Simulation summary

Task: estimate the PBEsol on HSE06 geometries result for interstitial Fe in wurtzite GaN (space group P63mc) (charge +3, spin 5/2, about C3v symmetry, nucleus: Ga with 4 N at 1.93 to 1.99 Å, 3.87 Å from the atom with the most spin, mean of 3 alike) (remark: the isotropic part lacks core polarization).
Answer: Fermi contact term for ⁶⁹Ga -2.24 MHz and Ga-69 dipolar hyperfine constant A_dip (A∥ = A_iso + 2A_dip) 0.37 MHz